Simulation summary

r2SCAN+rVV10 run on rhombohedral InSn6Te8 (R-3, No. 148) finished: magnetic moment per atom = 0.00 μB per atom